Computed values

With PBEsol+D3(BJ), we obtain for InSbSe2 [P4/mmm] a mean atomic volume of 24.3 Å³/atom.

Calculations on Ga4Al3N5As2 [Cm] with DFT-PBEsol yield a mean atomic volume of 13.4 Å³/atom.